compound & symmetry & functional & remark & energy of mixing from Sr2HfTiO6 and Pb2HfTiO6 in the P4/mmm structure [meV/atom] \\
\hline
Hf1 O6 Pb1 Sr1 Ti1 & Pmmm & r²SCAN+rVV10 & doubtful: it includes the strain energy of another functional's geometry & -0.456 \\